transition-state theory on rev-vdW-DF2//r2SCAN+rVV10 predicts that the reaction [C4H9S]* + W(CO)6 → [C4H9S]W(CO)5* + CO at a full inhibitor layer of butanethiol (bound by BuSH → C4H9S* + ½ H2; 6.1 per nm²), less one molecule per cell, on bare W(110) (1.48 nm² cell, gas at 10 Pa) (remark: not checked against measurements; from a constrained structure, not a true saddle; the reference layer relaxed to a lower form; the top may be a constrained point on the way into the layer; with estimated vibrations) has an Arrhenius activation energy of the reaction from the adsorbed state at 250 °C of 2.06 eV, a log10 k_fwd (k_fwd in s⁻¹, adsorbed reactant) at 250 °C of -10.7 and a decadic logarithm of the reaction probability per incident molecule at 250 °C of -24.0.

transition-state theory on optB88-vdW//r2SCAN+rVV10 predicts that the reaction [C4H9S]* + Y(MeCp)3 → MeCp* + [C4H9S]Y(MeCp)2 (Y(MeCp)3 = tris(methylcyclopentadienyl)yttrium) at a full inhibitor layer of butanethiol (bound by BuSH + OH* → C4H9S* + H2O; 3.3 per nm²) on a-HfO2 with a surface OH coverage of 6.7 per nm² (1.19 nm² cell, gas at 10 Pa) (remark: not checked against measurements; crowded by its periodic images; from a constrained structure, not a true saddle; one patch of a glass that a learned potential made; with estimated vibrations) has an Arrhenius activation energy of the reaction from the adsorbed state at 250 °C of 1.33 eV and a log10 k_fwd (k_fwd in s⁻¹, adsorbed reactant) at 250 °C of -1.7.

transition-state theory on optB88-vdW//r2SCAN+rVV10 gives the reaction O-H* + MoCl5 → O-MoCl4* + HCl at a full inhibitor layer of trimethoxy(propyl)silane (bound by Si(nPr)(OMe)3 + H* → SiC5H13O2* + CH4O; 2.0 per nm²), less one molecule per cell, on a-WO3 with 4.1 OH/nm² (W native oxide model) (1.46 nm² cell, gas at 10 Pa) (remark: not checked against measurements; from a constrained structure, not a true saddle; one patch of a glass that a learned potential made; with estimated vibrations) an Arrhenius activation energy of the reaction from the adsorbed state at 400 °C of 0.93 eV, a log10 k_fwd (k_fwd in s⁻¹, adsorbed reactant) at 400 °C of 6.3 and a decadic logarithm of the reaction probability per incident molecule at 400 °C of -3.5.

transition-state theory on optB88-vdW//r2SCAN+rVV10 predicts that the reaction [C2H5O]* + MoO2Cl2 → Cl* + [C2H5O]MoO2Cl at a full inhibitor layer of ethanol (bound by EtOH + OH* → C2H5O* + H2O; 3.4 per nm²) on amorphous MoO3 with 4.1 OH per nm² (a model of molybdenum's native oxide) (1.46 nm² cell, gas at 10 Pa) (remark: not checked against measurements; a structure isn't fully relaxed; from a constrained structure, not a true saddle; one patch of a glass that a learned potential made; with estimated vibrations) has an Arrhenius activation energy of the reaction from the adsorbed state at 400 °C of 0.45 eV, a log10 k_fwd (k_fwd in s⁻¹, adsorbed reactant) at 400 °C of 9.9, a log10(k_rev/s⁻¹) at 400 °C of 10.4 and a decadic logarithm of the reaction probability per incident molecule at 400 °C of -2.1.

transition-state theory on r2SCAN+rVV10 gives the reaction O-H* + Ru(tmm)(CO)3 → O-Ru(CO)3(tmm·H)* (Ru(tmm)(CO)3 = tricarbonyl(trimethylenemethane)ruthenium) at a full inhibitor layer of (dimethylamino)dimethyl(octyl)silane (bound by SiMe2(nOct)(NMe2) + H* → SiC10H23* + C2H7N; 2.8 per nm²) on a-SiO2 with a surface OH coverage of 4.1 per nm² (1.45 nm² cell, gas at 10 Pa) (remark: not checked against measurements; from a constrained structure, not a true saddle; one patch of a glass that a learned potential made; the slab has a lower form; with estimated vibrations) an Arrhenius activation energy of the reaction from the adsorbed state at 250 °C of 4.01 eV, a log10 of the prefactor of the reaction from the adsorbed state in s⁻¹ at 250 °C of 11.9, a log10 k_fwd (k_fwd in s⁻¹, adsorbed reactant) at 250 °C of -26.7 and a decadic logarithm of the reaction probability per incident molecule at 250 °C of -38.1.

transition-state theory on optB88-vdW//r2SCAN+rVV10 gives the reaction Ru(tmm)(CO)3 → Ru(tmm)(CO)2* + CO* (Ru(tmm)(CO)3 = tricarbonyl(trimethylenemethane)ruthenium) at a full inhibitor layer of 1-octanethiol (bound by OctSH → C8H17S* + ½ H2; 5.7 per nm²) on bare Ru(0001) slab (1.57 nm² cell, gas at 10 Pa) (remark: not checked against measurements; a higher saddle may lie on the way; an unconfirmed saddle; the inhibitors move aside, over an unknown barrier; with estimated vibrations) an Arrhenius activation energy of the reaction from the adsorbed state at 250 °C of 2.86 eV, a log10 k_fwd (k_fwd in s⁻¹, adsorbed reactant) at 250 °C of -15.1, a log10(k_rev/s⁻¹) at 250 °C of 9.5 and a log₁₀ of the forward reaction rate per surface site (s⁻¹) at 250 °C, back reaction ignored of -25.5.

transition-state theory on rev-vdW-DF2//r2SCAN+rVV10 gives the reaction Ru(EtCp)(NC4H4) → C11H12NRu* + H* (by C-H scission, on the surface's metal atoms; Ru(EtCp)(NC4H4) = (ethylcyclopentadienyl)(pyrrolyl)ruthenium) at a full inhibitor layer of bis(dimethylamino)dimethylsilane (bound by SiMe2(NMe2)2 → SiC4H12N* + C2H6N*; 1.1 per nm²), less one molecule per cell, on bare TiN(100) (1.78 nm² cell, gas at 10 Pa) (remark: not checked against measurements; with estimated vibrations) an Arrhenius activation energy of the reaction from the adsorbed state at 250 °C of 1.82 eV, a log10 k_fwd (k_fwd in s⁻¹, adsorbed reactant) at 250 °C of -4.5 and a decadic logarithm of the reaction probability per incident molecule at 250 °C of -0.1.

transition-state theory on rev-vdW-DF2//r2SCAN+rVV10 gives the reaction Ru(EtCp)2 → Ru(EtCp)* + EtCp* (Ru(EtCp)2 = bis(ethylcyclopentadienyl)ruthenium) at a full inhibitor layer of 1,3-diisopropylimidazol-2-ylidene (bound by IiPr → IiPr*; 1.3 per nm²), less one molecule per cell, on bare Cu(111) slab (1.48 nm² cell, gas at 10 Pa) (remark: not checked against measurements; with estimated vibrations) an Arrhenius activation energy of the reaction from the adsorbed state at 250 °C of 2.11 eV, a log10 k_fwd (k_fwd in s⁻¹, adsorbed reactant) at 250 °C of -6.4, a log10(k_rev/s⁻¹) at 250 °C of -0.8 and a decadic logarithm of the reaction probability per incident molecule at 250 °C of -15.9.